DFT results

- NbRhIn (No. 194): r²SCAN ε_2 at 0.5 eV excluding the intraband (Drude) term 15, ε_2 at 0.75 eV excluding the intraband (Drude) term 17, ε_2 at 1 eV excluding the intraband (Drude) term 48, ε_2 at 1.25 eV excluding the intraband (Drude) term 49, ε_2 at 1.5 eV excluding the intraband (Drude) term 40, ε_2 at 2 eV excluding the intraband (Drude) term 29
- ZrV2Ru3 (P4/mmm): r²SCAN ε_2 at 0.5 eV excluding the intraband (Drude) term 90, ε_2 at 0.75 eV excluding the intraband (Drude) term 53, ε_2 at 1 eV excluding the intraband (Drude) term 39, ε_2 at 1.25 eV excluding the intraband (Drude) term 33, ε_2 at 1.5 eV excluding the intraband (Drude) term 31, ε_2 at 2 eV excluding the intraband (Drude) term 47
- NiCu6 (No. 166): r²SCAN ε_2 at 3 eV excluding the intraband (Drude) term 7.2, ε_2 at 5 eV excluding the intraband (Drude) term 5.3
- Y4MgAg2Au (No. 166): r²SCAN ε_2 at 0.5 eV excluding the intraband (Drude) term 59, ε_2 at 0.75 eV excluding the intraband (Drude) term 47, ε_2 at 1 eV excluding the intraband (Drude) term 29, ε_2 at 1.25 eV excluding the intraband (Drude) term 17, ε_2 at 1.5 eV excluding the intraband (Drude) term 12, ε_2 at 2 eV excluding the intraband (Drude) term 11
- YSc2S (R3m): r²SCAN ε_2 at 0.5 eV excluding the intraband (Drude) term 60, ε_2 at 0.75 eV excluding the intraband (Drude) term 40, ε_2 at 1 eV excluding the intraband (Drude) term 24, ε_2 at 1.25 eV excluding the intraband (Drude) term 23, ε_2 at 1.5 eV excluding the intraband (Drude) term 22, ε_2 at 2 eV excluding the intraband (Drude) term 15
- Ba2ScO4 (No. 139): r²SCAN ε_2 at 0.5 eV excluding the intraband (Drude) term 6.6, ε_2 at 0.75 eV excluding the intraband (Drude) term 7.6, ε_2 at 1 eV excluding the intraband (Drude) term 4.5, ε_2 at 1.25 eV excluding the intraband (Drude) term 2.8, ε_2 at 1.5 eV excluding the intraband (Drude) term 4.0, ε_2 at 2 eV excluding the intraband (Drude) term 0.40
- Sr2YPt4Zn3 (No. 115): r²SCAN ε_2 at 0.5 eV excluding the intraband (Drude) term 53, ε_2 at 0.75 eV excluding the intraband (Drude) term 36, ε_2 at 1 eV excluding the intraband (Drude) term 26, ε_2 at 1.25 eV excluding the intraband (Drude) term 24, ε_2 at 1.5 eV excluding the intraband (Drude) term 25, ε_2 at 2 eV excluding the intraband (Drude) term 16
- NaRuO2 (C2/m): r²SCAN ε_2 at 3 eV excluding the intraband (Drude) term 4.0, ε_2 at 5 eV excluding the intraband (Drude) term 0.65
- NbMn3B2 (No. 191): r²SCAN ε_2 at 3 eV excluding the intraband (Drude) term 17, ε_2 at 5 eV excluding the intraband (Drude) term 12
- La2RhPt3Sb4 (No. 115): r²SCAN ε_2 at 3 eV excluding the intraband (Drude) term 11, ε_2 at 5 eV excluding the intraband (Drude) term 8.3
- Ca2Pd12Si7 (No. 147): r²SCAN ε_2 at 0.5 eV excluding the intraband (Drude) term 68, ε_2 at 0.75 eV excluding the intraband (Drude) term 58, ε_2 at 1 eV excluding the intraband (Drude) term 47, ε_2 at 1.25 eV excluding the intraband (Drude) term 35, ε_2 at 1.5 eV excluding the intraband (Drude) term 23, ε_2 at 2 eV excluding the intraband (Drude) term 16
- Sc6RuRh5 (No. 65): r²SCAN ε_2 at 0.5 eV excluding the intraband (Drude) term 100, ε_2 at 0.75 eV excluding the intraband (Drude) term 60, ε_2 at 1 eV excluding the intraband (Drude) term 47, ε_2 at 1.25 eV excluding the intraband (Drude) term 29, ε_2 at 1.5 eV excluding the intraband (Drude) term 19, ε_2 at 2 eV excluding the intraband (Drude) term 10